{"compound": "hexagonal Sc4SnN2S", "space_group": "P-6m2", "system": "neutral V_N defect, 32 atoms per supercell, pure elements as reference", "method": "HSE06", "remark": "doubtful: it includes the strain energy of another functional's geometry", "formation energy [eV]": 4.8}
{"compound": "trigonal CaScCu2Ge2", "space_group": "P-3m1", "system": "neutral V_Sc defect, 24 atoms per supercell, pure elements as reference", "method": "HSE06", "remark": "doubtful: it includes the strain energy of another functional's geometry", "formation energy [eV]": 3.2}
{"compound": "rhombohedral yttrium(II) oxide", "space_group": "R-3m", "system": "neutral V_Y defect (6-fold site), supercell of 28 atoms, under yttrium-rich conditions", "method": "LDA", "remark": "doubtful: it includes the strain energy of another functional's geometry", "formation energy [eV]": 5.5}
{"compound": "A15 Nb3Bi", "system": "neutral V_Nb defect, supercell of 32 atoms, under bismuth-rich conditions", "method": "PET-MAD-S 1.6 (machine-learned potential)", "formation energy [eV]": 1.9}
{"compound": "hexagonal LaNi3Zn2", "space_group": "P6/mmm", "system": "neutral Zn_La defect, 36 atoms per supercell, pure elements as reference", "method": "PET-OMat-S (machine-learned potential)", "formation energy [eV]": 0.8}
{"compound": "Hf3Se4Te2", "space_group": "P3m1", "system": "neutral Te vacancy (site 2 of 2), 36-atom cell, from the pure elements", "method": "r²SCAN", "remark": "doubtful: it includes the strain energy of another functional's geometry", "formation energy [eV]": 3.2}
{"compound": "tetragonal Ca5Mg", "space_group": "P4/mmm", "system": "neutral V_Mg defect, supercell of 24 atoms, under calcium-rich conditions", "method": "PBEsol", "formation energy [eV]": 0.6}
{"compound": "tetragonal Cs2TcCl4I2", "space_group": "I4/mmm", "system": "neutral V_Cs defect, 36 atoms per supercell, pure elements as reference", "method": "r²SCAN", "formation energy [eV]": 4.3}
{"compound": "monoclinic Ga3Al3PAs5", "space_group": "Pm", "system": "neutral Al_i defect, 24 atoms per supercell, pure elements as reference", "method": "LAK", "remark": "doubtful: it includes the strain energy of another functional's geometry", "formation energy [eV]": 3.9}
{"compound": "hexagonal YVN2", "space_group": "P6_3/mmc", "system": "neutral v_Y defect, 32 atoms per supercell, pure elements as reference", "method": "LDA", "remark": "doubtful: it includes the strain energy of another functional's geometry", "formation energy [eV]": 5.2}
{"compound": "trigonal La3SeS2", "space_group": "P-3m1", "system": "neutral V_La defect (next to 6 S), 24 atoms per supercell, pure elements as reference", "method": "PBEsol", "remark": "doubtful", "formation energy [eV]": 2.8}
{"compound": "HfZrTa4", "space_group": "F-43m", "system": "neutral Ta vacancy, 24-atom cell, from the pure elements", "method": "BEEF-vdW", "remark": "doubtful: it includes the strain energy of another functional's geometry", "formation energy [eV]": 1.1}
{"compound": "monoclinic PdSe6Cl2", "space_group": "P2_1/c", "system": "neutral V_Pd defect, 36 atoms per supercell, pure elements as reference", "method": "rVV10", "formation energy [eV]": 1.6}
{"compound": "triclinic Fe2Ir5Rh5", "space_group": "P-1", "system": "neutral V_Ir defect (next to 3 Fe, 3 Ir and 6 Rh), 36 atoms per supercell, pure elements as reference", "method": "r²SCAN", "remark": "not the ground state; doubtful: it includes the strain energy of another functional's geometry", "formation energy [eV]": 1.4}
{"compound": "ZnO", "space_group": "R3m", "system": "neutral Zn vacancy (site 3 of 3), 24-atom cell, O-rich", "method": "MACE-MPA-0+D3(BJ) (machine-learned potential)", "formation energy [eV]": 2.0}
{"compound": "tetragonal Sr3Mg4Y", "space_group": "P4/mmm", "system": "neutral Sr_i defect, 32 atoms per supercell, pure elements as reference", "method": "SCAN", "remark": "doubtful: it includes the strain energy of another functional's geometry", "formation energy [eV]": 2.3}
{"compound": "cubic CaLaCo4", "space_group": "F-43m", "system": "neutral Co_Ca defect, 24 atoms per supercell, pure elements as reference", "method": "PBEsol", "formation energy [eV]": 0.9}
{"compound": "tetragonal SrScPd2Al", "space_group": "I-4m2", "system": "neutral Sr_i defect, 25 atoms per supercell, pure elements as reference", "method": "HSE06", "remark": "doubtful: it includes the strain energy of another functional's geometry", "formation energy [eV]": 3.8}
{"compound": "Ti2FeIr", "space_group": "P4/mmm", "system": "neutral Fe vacancy, 32-atom cell, from the pure elements", "method": "PET-OMat-S (machine-learned potential)", "formation energy [eV]": 1.0}
{"compound": "tetragonal Ba2Ca2As2O", "space_group": "I4/mmm", "system": "neutral V_As defect, 35 atoms per supercell, pure elements as reference", "method": "r²SCAN", "formation energy [eV]": 4.4}
{"compound": "monoclinic CdAt3", "space_group": "C2", "system": "neutral V_At defect (site 3 of 4), supercell of 32 atoms, under cadmium-rich conditions", "method": "PBEsol", "formation energy [eV]": 1.5}
{"compound": "monoclinic ZrAu6Ag", "space_group": "C2/m", "system": "neutral V_Au defect (next to 2 Ag, 8 Au and 2 Zr), 32 atoms per supercell, pure elements as reference", "method": "r²SCAN", "formation energy [eV]": 1.0}
{"compound": "trigonal Hf2Zr2SnSe10", "space_group": "P-3m1", "system": "neutral V_Se defect (site 3 of 5), 45 atoms per supercell, pure elements as reference", "method": "rev-vdW-DF2", "formation energy [eV]": 3.1}
{"compound": "tetragonal Hf3TiPd2", "space_group": "P4mm", "system": "neutral V_Pd defect (8-fold site), 24 atoms per supercell, pure elements as reference", "method": "vdW-DF", "remark": "doubtful: it includes the strain energy of another functional's geometry", "formation energy [eV]": 2.2}
{"compound": "rhombohedral Co3NiO8", "space_group": "R-3m", "system": "neutral V_O defect (next to 2 Co and 1 Ni), 24 atoms per supercell, pure elements as reference", "method": "LDA", "remark": "doubtful: it includes the strain energy of another functional's geometry", "formation energy [eV]": 2.6}
{"compound": "Ag3GaBi3S8", "space_group": "R-3m", "system": "neutral Ag-on-S antisite (6-fold site), 30-atom cell, from the pure elements", "method": "PBEsol", "formation energy [eV]": 1.3}
{"compound": "monoclinic Ag2Zn3Al2", "space_group": "C2/m", "system": "neutral V_Zn defect (next to 4 Ag, 3 Al and 5 Zn), 28 atoms per supercell, pure elements as reference", "method": "MACE-MPA-0 (machine-learned potential)", "formation energy [eV]": 0.2}
{"compound": "Ba2Au5Ge3", "space_group": "P-4m2", "system": "neutral Au vacancy (site 2 of 4), 30-atom cell, from the pure elements", "method": "HSE06", "remark": "doubtful: it includes the strain energy of another functional's geometry", "formation energy [eV]": 0.6}
{"compound": "orthorhombic SnGe2SiO8", "space_group": "Cmmm", "system": "neutral Li_i defect, 24 atoms per supercell, pure elements as reference", "method": "AM05", "remark": "doubtful: it includes the strain energy of another functional's geometry", "formation energy [eV]": 0.3}
{"compound": "monoclinic K2CaSnO4", "space_group": "P2/m", "system": "neutral V_K defect (site 2 of 2), 32 atoms per supercell, pure elements as reference", "method": "PET-OMat-S+D3(BJ) (machine-learned potential)", "formation energy [eV]": 3.4}
{"compound": "In4S2Se3Te", "system": "neutral V_Se defect (site 2 of 3) in a sheet, 20 atoms per supercell, pure elements as reference", "method": "PBEsol+D3(BJ)", "remark": "doubtful: it includes the strain energy of another functional's geometry", "formation energy [eV]": 1.5}
{"compound": "cubic La3AlO", "space_group": "Pm-3m", "system": "neutral V_Al defect, 40 atoms per supercell, pure elements as reference", "method": "r²SCAN", "formation energy [eV]": 2.9}